Calculated properties

1. rhombohedral cuprous ferrite: Meep, on r²SCAN+U with the gap of HSE06 WGP extinction ratio at 248 nm 37.9 dB, wire-grid transmission for the passed polarisation at 248 nm 44 %